Calculated properties

compound	system	theory	remark	stable charge state q at EF = EV (4H-SiC) [e]	stable defect charge in the n-type limit (EF = E_CBM) of 4H-SiC [e]
a Si vacancy near the interface of SiO2 on the polar faces of 4H-SiC (model 4)	3.8 Å into the 4H-SiC from interface 2, the C face, (000-1), of 4H-SiC against SiO2, at a site bonded to 4 C	HISS	one site in one model; shallow levels aren't counted; the defect moves or rebonds away from this site	2	-3
near-interface O vacancy in Al2O3/4H-SiC(0001)	4.3 Å inside the a-Al2O3 layer, measured from interface 2 with the C-face (000-1) of 4H-SiC, site bonded to 3 Al atoms	HISS	one site in one model; shallow levels aren't counted; a lower structure may be missing	2	0.00